Computed values

Crystal & Case & Method & Remark & Result \\
\hline
Al(C2H5)3 on the Al-terminated (110) surface of Al3Ti precovered with 12.9 F/nm² & supercell area of 1.4 nm² & optB88-vdW//rev-vdW-DF2 & the same calculation in rev-vdW-DF2 missed its lab check on clean surfaces; the surface itself rearranges; the search may have missed a lower arrangement of the layer; may include a further rebuilding of the surface & adsorption energy E_ads (negative = bound) -1.35 eV \\
PF3 adsorbed at 15.3 Si nm⁻² precoverage on the Ni-terminated δ-Ni2Si(100) surface (axes b<a<c) & supercell area of 1.05 nm² & r²SCAN+rVV10//rev-vdW-DF2 & the same calculation in rev-vdW-DF2 missed its lab check on clean surfaces & adsorption energy E_ads (negative = bound) -0.36 eV \\
atomic I adsorbed on Al-terminated γ-TiAl(110) precovered with 7.3 I per nm² & supercell area of 1.37 nm² & rev-vdW-DF2 & this method missed its lab check on clean surfaces; the surface itself rearranges; the layer has a lower arrangement that the search missed; the search may have missed a lower arrangement of the layer; may include a further rebuilding of the surface & adsorption energy E_ads (negative = bound) -2.12 eV \\
RhCl(CO)2 on Si-precovered Rh(211) (3.7 Si/nm²) & supercell area of 1.07 nm² & optB88-vdW//rev-vdW-DF2 & the same calculation in rev-vdW-DF2 missed its lab check on clean surfaces; a bond is so stretched that an adsorbate may be little more than its pieces; a ligand is bound by another atom than usual; an adsorbed state may be short-lived; it may split as it lands & adsorption energy E_ads (negative = bound) -4.36 eV \\
NbF5 on the Si-terminated (10-12) surface of NbSi2 precovered with 13.7 F/nm² & supercell area of 1.53 nm² & optB88-vdW//rev-vdW-DF2 & the same calculation in rev-vdW-DF2 missed its lab check on clean surfaces; the surface itself rearranges; an adsorbed state may be short-lived; it may split as it lands; may include a further rebuilding of the surface & adsorption energy E_ads (negative = bound) -0.62 eV \\
octafluorocyclobutane adsorbed on bare AlN(10-10) & undissociated, 1.08 molecules/nm² & RPBE-D3//r²SCAN+rVV10 & not checked against measurements & adsorption energy (negative if bound) -0.33 eV \\
atomic Cl adsorbed on Si-terminated tetragonal MoSi2(112) precovered with 16.9 F per nm² & 1.24 nm² cell & optB88-vdW//rev-vdW-DF2 & the same calculation in rev-vdW-DF2 missed its lab check on clean surfaces; the surface itself rearranges; the layer rearranges into a higher form than its reference, and a lower one may exist; the layer has a lower arrangement that the search missed; may include a further rebuilding of the surface & adsorption energy E_ads (negative = bound) -2.48 eV; change in adsorbate binding energy from the clean surface (positive = weakened, negative = strengthened) 1.28 eV \\
SiMe2(NMe2)2 adsorbed on fluorinated bixbyite Y2O3(111), with 3.1 bridging F per nm² & coverage 0.52 per nm², intact & HSE06-D3//r²SCAN+rVV10 & not checked against measurements & adsorption energy (negative if bound) -1.50 eV \\
aniline adsorbed on bare Si(111), with adatoms and rest atoms (2×2) & undissociated, 0.65 molecules/nm² & RPBE-D3//r²SCAN+rVV10 & the same calculation in r2SCAN+rVV10 missed its lab check & adsorption energy (negative if bound) -0.86 eV \\
SiH4 adsorbed on the Si-terminated (110) face of Mo3Si after preadsorption of 3.7 N(CH3)2 species per nm² & supercell area of 1.35 nm² & optB88-vdW//rev-vdW-DF2 & the same calculation in rev-vdW-DF2 missed its lab check on clean surfaces; the search may have missed a lower arrangement of the layer & adsorption energy E_ads (negative = bound) -0.97 eV; change in adsorbate binding energy from the clean surface (positive = weakened, negative = strengthened) 0.29 eV \\
WF6 adsorbed on TiN(111), with a full layer of F in the places of the next N & coverage 1.08 per nm², intact & vdW-DF2 & not checked against measurements; an idealized termination & adsorption energy (negative if bound) -0.42 eV \\
trisilylamine adsorbed on Ge(100)-(2×1), with one OH and one H on each dimer, and every OH on the same side of the row & undissociated, 0.78 molecules/nm² & rev-vdW-DF2//r²SCAN+rVV10 & not checked against measurements; at best metastable, as a reacted form is lower in r2SCAN+rVV10 & adsorption energy (negative if bound) -0.57 eV \\
Al/Ru-terminated RuAl(110) with adsorbed CH2NH & - & r²SCAN+rVV10//rev-vdW-DF2 & the same calculation in rev-vdW-DF2 missed its lab check; the slab's lower magnetic state isn't used & adsorption energy E_ads (negative = bound) -2.19 eV; formation energy w.r.t. CH4(g) + NH3(g) + H2(g) 0.50 eV \\
AlCl3 adsorbed on Al-terminated Al3Ta(110) precovered with 3.6 N(CH3)2 per nm² & 1.4 nm² cell & RPBE//rev-vdW-DF2 & the same calculation in rev-vdW-DF2 missed its lab check on clean surfaces & adsorption energy E_ads (negative = bound) -0.05 eV; change in adsorbate binding energy from the clean surface (positive = weakened, negative = strengthened) 1.41 eV \\
C2H5SH* on an otherwise adsorbate-free Au(111) facet & undissociated, 0.86 molecules/nm² & vdW-DF2 & the same calculation in r2SCAN+rVV10 missed its lab check; the real surface's reconstruction is left out & adsorption energy (negative if bound) -0.58 eV \\
adsorbed AlH2F on Al-terminated Ni2Al3(10-11) & - & rev-vdW-DF2 & this method missed its lab check & adsorption energy E_ads (negative = bound) -2.28 eV; formation energy with Al(s), HF(g) and H2(g) as reference states -2.72 eV \\